| Crystal | Symmetry | System | Functional | Calculated band gap [eV] |
|---|---|---|---|---|
| NbSi₇C₈ | P3m1 | +1.5% biaxial strain parallel to (0001) | GGA-PBEsol | 0.00 |
| GaB₂N₂Sb | Cm | - | HSE06@PBE | 0.31 |